Within DD-RSH-CAM, Er<sub>Si</sub> in hafnon (HfO<sub>4</sub>Si) (remark: this charge state isn't settled) is found to have a distance from the Er atom to its nearest neighbour, O (charge +3) of 1.98 Å, a displacement of the Er atom from the lattice site (charge +3) of 1.54 Å, a distance from the Er atom to its nearest neighbour, O (charge +2) of 2.02 Å, a displacement of the Er atom from the lattice site (charge +2) of 1.39 Å, a distance from the Er atom to its nearest neighbour, O (charge +1) of 2.00 Å and a displacement of the Er atom from the lattice site (charge +1) of 0.63 Å.